compound	space group	method	Im ε_inter at ħω = 0.5 eV	Im ε_inter at ħω = 0.75 eV	Im ε_inter at ħω = 1 eV	Im ε_inter at ħω = 1.25 eV	Im ε_inter at ħω = 1.5 eV	Im ε_inter at ħω = 2 eV
Pd3SnTe	Pmmn	r²SCAN+rVV10	65	38	41	37	30	16